DFT results

compound & symmetry & case & functional & result & experiment \\
\hline
smithsonite (ZnCO3) & R-3c & - & r²SCAN & volumetric mass density 4.440 g cm⁻³; nearest-neighbor distance averaged over all atoms 1.454 Å; a 4.661 Å; lattice constant c 14.95 Å; mean Zn-site bond distance (CN = 6) 2.109 Å & density 4.44 g/cm³ (trigonal, 298 K), a = 4.66, c = 14.99 Å (smithsonite) \\
Ag$_{3}$Hg & Pm-3m & - & GGA-PBE & volumetric mass density 11.49 g cm⁻³; nearest-neighbor distance averaged over all atoms 2.992 Å; a 4.231 Å; mean Hg-site bond distance (CN = 12) 2.992 Å & Ag3Hg (luanheite): density 12.57 g/cm³ (from X-ray cell) \\
PdSe2 & Pa-3 & started as pyrite & rVV10 & volumetric mass density 6.905 g cm⁻³; nearest-neighbor distance averaged over all atoms 2.528 Å; a 6.336 Å; minimum nearest-neighbour distance for Pd 2.654 Å & PdSe2 (distorted pyrite-type orthorhombic, Pbca): density 6.77 g/cm³ \\
Fe$_{2}$Te$_{3}$ & P-31c & - & GGA-PBEsol & volumetric mass density 8.256 g cm⁻³; nearest-neighbor distance averaged over all atoms 2.523 Å; a 6.607 Å; lattice constant c 10.53 Å; Fe-site bond distance averaged over the first neighbor shell 2.572 Å & - \\